[rSCAN] CsRb2I3 [P-3m1]: volume = 53.6 Å³/atom
[rVV10] Bi4Se3 [R-3m]: volume = 32.0 Å³/atom
[r²SCAN+rVV10] Sn3Se4Te2 [P-3m1]: density of states within about 0.2 eV of the Fermi level = 0.161 states/eV per atom
[rVV10] TiPtSSe3 [Pm], +1.5% (100) biaxial strain, out-of-plane dimension fixed: density of states within about 0.2 eV of the Fermi level = 0.116 states/eV per atom, energy relative to the unstrained cell = 4.649 meV/atom, mean in-plane stress, positive in tension = 2.215 GPa
[GGA-PBEsol] ZnWN2 [P63mc]: volume = 10.4 Å³/atom
[DD-r²SCANH] W3Te2S4 [P1]: computed band gap = 1.44 eV
[GGA-PBEsol] Rb2HgSe2 [I4/mmm]: bulk modulus = 13 GPa
[HSE] CoNiAg [I4mm] (remark: doubtful: the cell isn't fully relaxed): density of states within about 0.2 eV of the Fermi level = 0.301 states/eV per atom, spin polarisation near the Fermi level = -25.35 %, largest spin moment on one atom = 2.026 μB